## C14 Laves phase ScTc2 (P6_3/mmc, #194)
DFT-PBEsol results
V/N: 16.4 Å³/atom

## ZrTi3W2Si4 (Amm2, #38)
r²SCAN+rVV10 results
remark: doubtful: it includes the strain energy of another functional's geometry
formation energy referenced to the P4/mbm phases of Ti2WSi2 and Zr2WSi2: 23.69 meV/atom

## Mg2Al2Se5 (P-3m1), Zn substituting for Al, 1 in 8
MS1 results
remark: doubtful: it includes the strain energy of another functional's geometry
substitution energy E_sub: 1.47 eV

## GaAlBAs3 (Imm2, #44), point defect Al_Ga^{×}, 54-atom supercell, elemental reference states
MACE-MPA-0 (machine-learned potential) results
defect formation energy: -0.27 eV

## CrHfAs2 (P-3m1, #164), point defect Mo_Hf, on 1 of 8 sublattice sites
r²SCAN+rVV10 results
average DOS within approximately ±0.4 eV of the Fermi level: 0.418 states/eV per atom
spin polarization near the Fermi level: -0.38 %
net spin magnetisation per cell: 0.189 μB
largest single-site spin moment (m_max): 3.120 μB

## V7Co (Im-3m, #229), point defect Ti_V (next to 8 V), on 1 of 28 sublattice sites
BEEF-vdW results
remark: doubtful: it includes the strain energy of another functional's geometry
substitution energy E_sub: 0.45 eV

## WRu12 (Im-3, #204), (001) face, 7.1 Å thick film
DFT-HSE06 results
average DOS within approximately ±0.2 eV of the Fermi level: 0.890 states/eV per atom

## pentaniobium trisilicide (Nb5Si3) (P6_3/mcm, #193)
r²SCAN-L results
average DOS within approximately ±0.4 eV of the Fermi level: 0.706 states/eV per atom

## GaB5P6 (P3m1)
MACE-MPA-0 (machine-learned potential) results
heat of formation: -0.27 eV per atom

## CoNiSi4 (Pmmn, #59)
DFT-r2SCAN results
a: 3.764 Å
lattice constant b: 5.343 Å
c-axis lattice parameter: 7.536 Å
density ρ: 5.039 g/cc
average distance from each atom to its closest neighbor: 2.290 Å
shortest interatomic distance: 2.276 Å

## InGaAl2B2P6 (P1, #1)
DFT-PBEsol results
bulk modulus B_0: 98 GPa

## SrNbO3 (R-3c, #167), (11-20) face, 5.7 Å thick film
DFT-PBEsol results
average DOS within approximately ±0.2 eV of the Fermi level: 0.522 states/eV per atom

## V5Al (Cmmm, #65), (100) face, 8.6 Å thick film
HSE12s results
remark: doubtful: it includes the strain energy of another functional's geometry
surface energy σ: 2.79 J/m²

## AlSiP3 (Pnma, #62), (001) face, 6.1 Å thick film
HSE12s results
CBM depth below vacuum: 3.78 eV

## Ta3Nb5P8 (Cm), C substituting for P (site 4 of 8), 1 in 16
DFT-PBEsol results
substitution energy E_sub: 2.55 eV

## CrRu3 (P6_3/mmc, #194), (0001) face, 6.3 Å thick film
DFT (LDA) results
remark: doubtful: it includes the strain energy of another functional's geometry
surface energy σ: 3.05 J/m²

## In3Te (R-3m, #166), point defect C_i^{×}, periodic cell with 28 atoms
DFT-PBEsol results
average DOS within approximately ±0.4 eV of the Fermi level: 0.381 states/eV per atom

## Y2Sc2Sb3Te (Cmmm)
PET-OMat-S (machine-learned potential) results
polycrystalline shear wave velocity: 2.402 km s⁻¹
θ_D from the mean sound velocity: 262.5 K

## CrB-type ScGa
DFT-HSE06 results
remark: doubtful: it includes the strain energy of another functional's geometry
heat of formation: -0.68 eV per atom

## Sr2AsCl (R-3m)
DFT-PBEsol results
V/N: 30.1 Å³/atom

## CoPt3 (I4/mmm, #139)
DFT-PBEsol results
remark: without LO-TO splitting
highest-frequency Γ mode without LO–TO splitting: 204 cm^-1

## IrRuRh3Pt2 (Cm)
HSE12s results
V/N: 13.8 Å³/atom

## LuSeO3F (P21/m), (010) surface, 13.8 Å film
HISS results
ionization energy: 8.15 eV

## ZrTa4Nb3N8 (P3m1, #156)
DFT-r2SCAN results
heat of formation: -1.34 eV per atom